First-principles data

Ba₄Ca₂Si₆O₁₂(CN₂)₃N₂ (space group P-1) | PBE0 | ε(0) 11
BaZrSb2O6 (space group P-3m1) | r2SCANh | ε(0) 10
Si₇Se₁₂S₂ (space group I-4) | HSE06 | ε(0) 4
bismuth magnesium titanate (space group R3) | HSE06 | ε(0) 37
CsCN₃ (space group P-1) | HSE06 | ε(0) 5
SrMgZn₂O₄ (strontium magnesium zinc oxide) (space group Pmn2₁) | r²SCAN | ε(0) 8
SrGa₄ThN₆ (strontium gallium thorium nitride) (space group Cm) | GGA-PBEsol | ε(0) 17
LiTiNbO₅ (lithium titanium niobium oxide) (space group Cmc2₁) | r²SCAN | ε(0) 24
InSb2Se2S2Cl (space group C2/m) | r2SCAN+rVV10 | ε(0) 48
tellurium(IV) oxide (space group P3₁21) | HSE06 | ε(0) 15; vs experiment: TeO2 (paratellurite, P41212): static permittivity = 23.44 (single crystal, 300 K)
ScGaAlN₃ (scandium gallium aluminum nitride) (space group Cc) | r²SCAN | ε(0) 11
magnesium dititanate (space group C2/c) | r²SCAN | ε(0) 33; vs experiment: MgTi2O5 (pseudobrookite type, Cmcm): static permittivity = 16 (ceramic, 293 K, at 1 MHz)
Cs₃Lu₂Ge₃TaTeO₁₆ (space group Cm) | r2SCANh | ε(0) 7
BaMgO2 (space group P3121) | r²SCAN | ε(0) 12
Pb4La4Ti7O24 (space group I4/mmm) | r2SCANh | ε(0) 86
ZnIn₃AsS₄ (space group P1) | r2SCAN+rVV10 | ε(0) 10
Ra₄Ba₂Hf₅TiO₁₈ (space group P-3m1) | r²SCAN | ε(0) 60
cubic double perovskite strontium aluminum tantalate | PBE0 | ε(0) 24; vs experiment: static permittivity = 12
BeAlF₅ (beryllium aluminum fluoride) (space group C2/c) | r²SCAN | ε(0) 4
Al₂AsP (space group P-4m2) | r2SCANh | ε(0) 10
VWSe2S2 (space group P-6m2) | r2SCAN+U+rVV10, with HSE06's ε∞ | ε(0) 13
gadolinium metaborate (space group C2/m) | r2SCAN, with HSE06's ε∞ | ε(0) 7
SrBrF₅ (space group P-1) | PBE0 | ε(0) 6
ZnSi₂O₅ (space group Cccm) | r²SCAN | ε(0) 5